Calculated properties

- V<sub>2</sub>Pt<sub>2</sub>S<sub>6</sub>TeSe [Cm, #8]: r2SCAN+D3(BJ) mean distance d<sub>avg</sub> of the 6 nearest atoms from the V site 2.431 Å
- Fr2AgBiBr5Cl [I4mm]: r2SCAN+D3(BJ)-ATM average ε<sub>∞</sub> 4.475, orientationally averaged refractive index in the long-wavelength limit 2.115
- magnesium cadmium mercury telluride Mg<sub>2</sub>Cd<sub>2</sub>HgTe<sub>5</sub> [Imm2, #44], under biaxial strain of -0.8% in the (100) plane: MACE-MPA-0 (machine-learned potential) total energy per atom referenced to zero strain 0.817 meV/atom, half-trace of the in-plane stress tensor (compression negative) -0.453 GPa
- rubidium gold hydride Rb<sub>2</sub>AuH<sub>5</sub> [I4mm, #107]: PBEsol+D3 lowest optical-branch frequency at the BZ center (negative for an imaginary mode) 68.39 cm⁻¹
- calcium mercury oxide CaHgO<sub>2</sub> [P6<sub>3</sub>/mmc, #194]: r2SCAN+D3(BJ)-ATM low-frequency dielectric constant 7.2
- AsPO<sub>4</sub> [Cmcm, #63]: HSE06 hybrid DFT formation energy from the elements -1.72 eV atom⁻¹
- ScSeCl [Pmmn, #59]: rVV10 cell volume per atom 25.1 Å³/atom
- hafnium titanium molybdenum silicide HfTiMo<sub>2</sub>Si<sub>4</sub> [Pm, #6]: PET-MAD-S 1.6 (machine-learned potential) (remark: doubtful: it relaxed to a cell whose proportions differ from the given one's by over 8%) bulk modulus B 175 GPa
- MgCdB<sub>4</sub>C<sub>4</sub> [P2/m, #10]: PET-OMat-S (machine-learned potential) (remark: doubtful: the cell and its end members may not have kept one structure) mixing enthalpy with respect to Pnnm MgB<sub>2</sub>C<sub>2</sub> and Pnnm CdB<sub>2</sub>C<sub>2</sub> 9.235 meV/atom
- rubidium sodium indium silicide RbNaIn<sub>2</sub>Si<sub>2</sub> [P4mm, #99]: DFT (PBEsol) elastic tensor component C<sub>33</sub> 20.04 GPa, elastic tensor component C<sub>44</sub> 8.50 GPa, VRH Poisson's ratio 0.300, aggregate compressional wave velocity V<sub>P</sub> 3.039 km s⁻¹, v<sub>t</sub> (polycrystal) 1.623 km s⁻¹, Debye temperature Θ<sub>D</sub> from the average sound velocity 178.4 K
- AlPGeS [P3m1]: r2SCAN+rVV10 theoretical band gap 1.13 eV
- LaHf<sub>2</sub>In<sub>3</sub> intermetallic [P4/mmm, #123]: r2SCAN meta-GGA density 9.483 g/cm³, ⟨d<sub>NN</sub>⟩ 3.088 Å, lattice parameter a 3.781 Å, unit-cell parameter c 10.29 Å, mean distance d<sub>avg</sub> of the 14 nearest atoms from the Hf site 3.313 Å